First-principles data

Be$_{6}$SiO$_{8}$ (Pnma) by r2SCAN → a-axis lattice thermal conductivity at 300 K (r2SCAN, phonon BTE) 56.51 W m⁻¹ K⁻¹, b-axis lattice thermal conductivity at 300 K from the Boltzmann transport equation with r2SCAN 79.27 W m⁻¹ K⁻¹, lattice thermal conductivity along [001] at 300 K obtained by solving the BTE with r2SCAN force constants 106.99 W m⁻¹ K⁻¹, MFP below which phonons contribute 50% of κ$_{lat}$ at 300 K (r²SCAN, BTE) 147.2 nm, isotropic average of the lattice thermal conductivity tensor at 300 K without isotopic disorder (phonon Boltzmann equation, r2SCAN meta-GGA) 82.98 W m⁻¹ K⁻¹, four-phonon (4ph) share of scattering among the phonons responsible for heat transport at 300 K from the Peierls–Boltzmann equation in r2SCAN 2.1 %
LiNd$_{2}$HO$_{3}$ (Immm) by r2SCAN → a-axis lattice thermal conductivity at 300 K (r2SCAN, phonon BTE) 5.83 W m⁻¹ K⁻¹, b-axis lattice thermal conductivity at 300 K from the Boltzmann transport equation with r2SCAN 5.39 W m⁻¹ K⁻¹, lattice thermal conductivity along [001] at 300 K obtained by solving the BTE with r2SCAN force constants 5.13 W m⁻¹ K⁻¹, MFP below which phonons contribute 50% of κ$_{lat}$ at 300 K (r²SCAN, BTE) 43.2 nm, isotropic average of the lattice thermal conductivity tensor at 300 K without isotopic disorder (phonon Boltzmann equation, r2SCAN meta-GGA) 5.57 W m⁻¹ K⁻¹, four-phonon (4ph) share of scattering among the phonons responsible for heat transport at 300 K from the Peierls–Boltzmann equation in r2SCAN 20.0 %